Simulation summary

Ga₃B₄P₇ (I4̄m2, tetragonal), at 1.5 GPa | MACE-MPA-0 (machine-learned potential) | softest optical mode frequency at q = 0 (negative if unstable) 71.75 cm-1
NbMoPd (P4/nmm, tetragonal), +1% biaxial strain in the (001) plane | HSE06 hybrid DFT | electronic DOS in a window of about ±0.2 eV centered on the Fermi energy 0.500 states/eV per atom | strain energy 3.667 meV per atom | average in-plane normal stress (+ tensile, − compressive) 3.565 GPa
Ta₅Au (C2/m, monoclinic) | DFT (PBEsol) | electronic DOS in a window of about ±0.2 eV centered on the Fermi energy 0.804 states/eV per atom | G_VRH 67.81 GPa | polycrystalline Young's modulus (Hill) 184.0 GPa | Poisson's ratio νH in the Hill approximation 0.357 | vL (polycrystal) 4.185 km/s | S-wave velocity of the polycrystalline material 1.974 km/s
La3ZnCdSn2 (Imm2) | MACE-MPA-0 (machine-learned potential) | Debye temperature derived from elastic moduli 196.6 K